DFT results

## NaHgF₃ (P2₁3)
r²SCAN results
square root of the per-axis mean-square displacement (MSD) of Na at 0 K: 0.065 Å
square root of the per-axis mean-square displacement (MSD) of Hg at 0 K: 0.038 Å
square root of the per-axis mean-square displacement (MSD) of F at 0 K: 0.071 Å

## LiMgAlF₆ (P321)
r²SCAN results
square root of the per-axis mean-square displacement (MSD) of Li at 0 K: 0.086 Å
square root of the per-axis mean-square displacement (MSD) of Mg at 0 K: 0.050 Å
square root of the per-axis mean-square displacement (MSD) of Al at 0 K: 0.044 Å
square root of the per-axis mean-square displacement (MSD) of F at 0 K: 0.058 Å

## lithium calcium germanate (I4̄2m)
r²SCAN results
square root of the per-axis mean-square displacement (MSD) of Li at 0 K: 0.078 Å
square root of the per-axis mean-square displacement (MSD) of Ca at 0 K: 0.050 Å
square root of the per-axis mean-square displacement (MSD) of Ge at 0 K: 0.035 Å
square root of the per-axis mean-square displacement (MSD) of O at 0 K: 0.057 Å

## manganese(II) bromide (P3̄m1)
r2SCAN+U+rVV10 results
square root of the per-axis mean-square displacement (MSD) of Mn at 0 K: 0.053 Å
square root of the per-axis mean-square displacement (MSD) of Br at 0 K: 0.048 Å

## wurtzite zinc oxide
r²SCAN results
square root of the per-axis mean-square displacement (MSD) of Zn at 0 K: 0.043 Å
square root of the per-axis mean-square displacement (MSD) of O at 0 K: 0.054 Å

## Fe₃PtN (Pm3̄m)
r²SCAN results
square root of the per-axis mean-square displacement (MSD) of Fe at 0 K: 0.045 Å
square root of the per-axis mean-square displacement (MSD) of Pt at 0 K: 0.033 Å
square root of the per-axis mean-square displacement (MSD) of N at 0 K: 0.054 Å

## La2SiO5 (C2/c)
r²SCAN results
square root of the per-axis mean-square displacement (MSD) of La at 0 K: 0.034 Å
square root of the per-axis mean-square displacement (MSD) of Si at 0 K: 0.042 Å
square root of the per-axis mean-square displacement (MSD) of O at 0 K: 0.061 Å

## lutetium calcium oxyborate (Cm)
r²SCAN results
square root of the per-axis mean-square displacement (MSD) of Ca at 0 K: 0.049 Å
square root of the per-axis mean-square displacement (MSD) of Lu at 0 K: 0.031 Å
square root of the per-axis mean-square displacement (MSD) of B at 0 K: 0.053 Å
square root of the per-axis mean-square displacement (MSD) of O at 0 K: 0.061 Å

## CuAl (C2/m)
r²SCAN results
square root of the per-axis mean-square displacement (MSD) of Cu at 0 K: 0.045 Å
square root of the per-axis mean-square displacement (MSD) of Al at 0 K: 0.051 Å

## L12 HfRh₃
r²SCAN results
square root of the per-axis mean-square displacement (MSD) of Hf at 0 K: 0.030 Å
square root of the per-axis mean-square displacement (MSD) of Rh at 0 K: 0.033 Å

## alpha-strontium phosphate
r²SCAN results
square root of the per-axis mean-square displacement (MSD) of Sr at 0 K: 0.042 Å
square root of the per-axis mean-square displacement (MSD) of P at 0 K: 0.040 Å
square root of the per-axis mean-square displacement (MSD) of O at 0 K: 0.061 Å

## Rb₄SiTe₄ (P4₂/nmc)
r2SCAN+rVV10 results
square root of the per-axis mean-square displacement (MSD) of Rb at 0 K: 0.058 Å
square root of the per-axis mean-square displacement (MSD) of Si at 0 K: 0.053 Å
square root of the per-axis mean-square displacement (MSD) of Te at 0 K: 0.049 Å

## ZnH₂Se₂O₈ (P2₁/c)
r²SCAN results
square root of the per-axis mean-square displacement (MSD) of Zn at 0 K: 0.046 Å
square root of the per-axis mean-square displacement (MSD) of H at 0 K: 0.137 Å
square root of the per-axis mean-square displacement (MSD) of Se at 0 K: 0.040 Å
square root of the per-axis mean-square displacement (MSD) of O at 0 K: 0.067 Å

## Sr₃Ga₂N₄ (C2/c)
r²SCAN results
square root of the per-axis mean-square displacement (MSD) of Sr at 0 K: 0.041 Å
square root of the per-axis mean-square displacement (MSD) of Ga at 0 K: 0.037 Å
square root of the per-axis mean-square displacement (MSD) of N at 0 K: 0.057 Å

## YSiF₇ (P2₁)
r²SCAN results
square root of the per-axis mean-square displacement (MSD) of Y at 0 K: 0.035 Å
square root of the per-axis mean-square displacement (MSD) of Si at 0 K: 0.040 Å
square root of the per-axis mean-square displacement (MSD) of F at 0 K: 0.062 Å

## K(NH₃)₂NH₂ (C222₁)
r2SCAN+rVV10 results
square root of the per-axis mean-square displacement (MSD) of K at 0 K: 0.066 Å
square root of the per-axis mean-square displacement (MSD) of N at 0 K: 0.087 Å
square root of the per-axis mean-square displacement (MSD) of H at 0 K: 0.165 Å

## Ni₂GaSbO₆ (R3)
r2SCAN+U results
square root of the per-axis mean-square displacement (MSD) of Ni at 0 K: 0.037 Å
square root of the per-axis mean-square displacement (MSD) of Ga at 0 K: 0.036 Å
square root of the per-axis mean-square displacement (MSD) of Sb at 0 K: 0.028 Å
square root of the per-axis mean-square displacement (MSD) of O at 0 K: 0.051 Å

## NASICON-type TlTi₂(PO₄)₃
r²SCAN results
square root of the per-axis mean-square displacement (MSD) of Tl at 0 K: 0.047 Å
square root of the per-axis mean-square displacement (MSD) of Ti at 0 K: 0.038 Å
square root of the per-axis mean-square displacement (MSD) of P at 0 K: 0.039 Å
square root of the per-axis mean-square displacement (MSD) of O at 0 K: 0.061 Å

## Pt₅InSi (P4/mmm)
r²SCAN results
square root of the per-axis mean-square displacement (MSD) of Pt at 0 K: 0.030 Å
square root of the per-axis mean-square displacement (MSD) of In at 0 K: 0.036 Å
square root of the per-axis mean-square displacement (MSD) of Si at 0 K: 0.045 Å

## Ba₃MgUS₆ (R3̄c)
r2SCAN+rVV10 results
square root of the per-axis mean-square displacement (MSD) of Ba at 0 K: 0.039 Å
square root of the per-axis mean-square displacement (MSD) of Mg at 0 K: 0.057 Å
square root of the per-axis mean-square displacement (MSD) of U at 0 K: 0.030 Å
square root of the per-axis mean-square displacement (MSD) of S at 0 K: 0.054 Å

## PdSe2O5 (C2/c)
r2SCAN+rVV10 results
square root of the per-axis mean-square displacement (MSD) of Pd at 0 K: 0.038 Å
square root of the per-axis mean-square displacement (MSD) of Se at 0 K: 0.040 Å
square root of the per-axis mean-square displacement (MSD) of O at 0 K: 0.061 Å

## MnIn₂O₄ (Fd3̄m)
r2SCAN+U results
square root of the per-axis mean-square displacement (MSD) of Mn at 0 K: 0.043 Å
square root of the per-axis mean-square displacement (MSD) of In at 0 K: 0.033 Å
square root of the per-axis mean-square displacement (MSD) of O at 0 K: 0.054 Å

## AcBrClF (R3m)
r2SCAN+rVV10 results
square root of the per-axis mean-square displacement (MSD) of Ac at 0 K: 0.035 Å
square root of the per-axis mean-square displacement (MSD) of Br at 0 K: 0.051 Å
square root of the per-axis mean-square displacement (MSD) of Cl at 0 K: 0.059 Å
square root of the per-axis mean-square displacement (MSD) of F at 0 K: 0.065 Å

## NiHf₂S₄ (Cm)
r²SCAN results
square root of the per-axis mean-square displacement (MSD) of Ni at 0 K: 0.045 Å
square root of the per-axis mean-square displacement (MSD) of Hf at 0 K: 0.032 Å
square root of the per-axis mean-square displacement (MSD) of S at 0 K: 0.046 Å

## Ni₂PdF₆ (P3̄1m)
r2SCAN+U results
square root of the per-axis mean-square displacement (MSD) of Ni at 0 K: 0.041 Å
square root of the per-axis mean-square displacement (MSD) of Pd at 0 K: 0.035 Å
square root of the per-axis mean-square displacement (MSD) of F at 0 K: 0.060 Å

## Ca3GeO4Cl2 (Pnma)
r²SCAN results
square root of the per-axis mean-square displacement (MSD) of Ca at 0 K: 0.051 Å
square root of the per-axis mean-square displacement (MSD) of Ge at 0 K: 0.037 Å
square root of the per-axis mean-square displacement (MSD) of O at 0 K: 0.059 Å
square root of the per-axis mean-square displacement (MSD) of Cl at 0 K: 0.066 Å

## HoMoB4 (Pbam)
r²SCAN results
square root of the per-axis mean-square displacement (MSD) of Ho at 0 K: 0.028 Å
square root of the per-axis mean-square displacement (MSD) of Mo at 0 K: 0.028 Å
square root of the per-axis mean-square displacement (MSD) of B at 0 K: 0.053 Å

## CaZn₁₃ (Fm3̄c)
r²SCAN results
square root of the per-axis mean-square displacement (MSD) of Ca at 0 K: 0.060 Å
square root of the per-axis mean-square displacement (MSD) of Zn at 0 K: 0.046 Å

## boron subphosphide (R3̄m)
r²SCAN results
square root of the per-axis mean-square displacement (MSD) of B at 0 K: 0.050 Å
square root of the per-axis mean-square displacement (MSD) of P at 0 K: 0.038 Å

## Pt₂NiGe (Fmmm)
r²SCAN results
square root of the per-axis mean-square displacement (MSD) of Pt at 0 K: 0.031 Å
square root of the per-axis mean-square displacement (MSD) of Ni at 0 K: 0.044 Å
square root of the per-axis mean-square displacement (MSD) of Ge at 0 K: 0.041 Å

## Li₄OsH₆ (R3̄c)
r²SCAN results
square root of the per-axis mean-square displacement (MSD) of Li at 0 K: 0.098 Å
square root of the per-axis mean-square displacement (MSD) of Os at 0 K: 0.033 Å
square root of the per-axis mean-square displacement (MSD) of H at 0 K: 0.145 Å

## stannite copper cadmium tin sulfide (I4̄2m)
r²SCAN results
square root of the per-axis mean-square displacement (MSD) of Cu at 0 K: 0.055 Å
square root of the per-axis mean-square displacement (MSD) of Cd at 0 K: 0.045 Å
square root of the per-axis mean-square displacement (MSD) of Sn at 0 K: 0.038 Å
square root of the per-axis mean-square displacement (MSD) of S at 0 K: 0.051 Å